Computed values

According to rev-vdW-DF2, the reaction Rh(EtCp)(chd)* → Rh(cyclo[CH2CHCHCHCHCH])(EtCp)* + H* on Rh(211) precovered with 1.1 (EtCp) per nm² (1.78 nm² cell, chd: 1,3-cyclohexadiene) (remark: this method missed its lab check on clean surfaces' barriers) has a transition-state energy relative to the gas-phase reactant of -2.66 eV and a change in transition-state energy from the clean surface, with both energies relative to the gas of 0.42 eV. According to rev-vdW-DF2, the elementary step (CH3)2NNH2* → N(CH3)2* + NH2* over Ru(0001) at a PhEt precoverage of 1.3 per nm² (1.59 nm² cell, PhEt: ethylbenzene) (remark: this method missed its lab check on clean surfaces' barriers; any barrier to entering the layer is left out) has a transition-state energy relative to the gas-phase reactant of -1.07 eV. According to RPBE//rev-vdW-DF2, the surface reaction HCOOH_ads → HCOO_ads + H_ads on Ir(211) with 9.1 × 10¹⁴ cm⁻² of preadsorbed CO (supercell area of 1.09 nm²) (remark: any barrier to entering the layer is left out) has a transition-state energy relative to the gas-phase reactant of 1.24 eV. At the RPBE//rev-vdW-DF2 level, the surface reaction N2O_ads → N2_ads + O_ads on Mo(110) with 10.7 × 10¹⁴ cm⁻² of preadsorbed CO (supercell area of 1.12 nm²) (remark: the layer rearranges into a higher form than its reference, and a lower one may exist; any barrier to entering the layer is left out) shows a transition-state energy relative to the gas-phase reactant of 0.59 eV.